First-principles data

When O-site S in HZO (HfZrO₄) (space group No. 7) (polar orthorhombic phase, Hf and Zr in alternate (001) planes, charge -1, spin 1/2, on the O site with 1 Hf and 2 Zr at a mean 2.11 Å, about C1 symmetry, nucleus: O with 2 Zr at 2.13 to 2.14 Å and 2 Hf at 2.15 to 2.20 Å, 2.13 Å from the atom with the most spin) is calculated with r2SCAN on HSE06 geometries, the e²qQ/h for ¹⁷O is -1.13 MHz and the ∫(ρ↑ − ρ↓) dV over the atom's Voronoi cell is 0.067 electrons.

When interstitial Cl in amorphous In-Ga-Zn oxide (In:Ga:Zn = 1:4:1) (charge -1, as a chloride ion, with Cl bonded to Zn at 2.43 Å, In at 2.83 Å, In at 3.00 Å) is calculated with DFT-r2SCAN (remark: a learned potential made the glass), the highest harmonic LVM wavenumber of the defect in a rigid host is 250 cm^-1 and the Bader charge of that Cl is -0.70 e.

When a pair made of Si-site Al and O-site N in zirconium silicate (ZrSiO₄) (space group No. 141) (C1 geometry, q = +3) is calculated with PBEsol at r2SCAN's lattice, the N-O bond distance at the defect site is 1.171 Å.

We ran r2SCAN+rVV10//rev-vdW-DF2 on CoCp(CO)2 adsorbed on Si-terminated CoSi2(111) precovered with 8.1 Cl per nm² (A = 1.49 nm²) (remark: the same calculation in rev-vdW-DF2 missed its lab check on clean surfaces; the surface itself rearranges; it binds differently on the clean surface) and found that its adsorption energy relative to that on the clean surface (positive = destabilized) is 1.08 eV.